DFT results

Q: What does HSE give for C on O's site next to La on Hf's site in monoclinic HfO2 (P21/c) (on the O site with 4 Hf neighbours at a mean 2.20 Å, net spin 0 μB at charge -1 and 1 μB at charge -2, in a metastable form at charge -2)?
A: The (−/2−) defect level above the top of the valence band is 3.94 eV and the (−/2−) defect level below the bottom of the conduction band is 1.78 eV.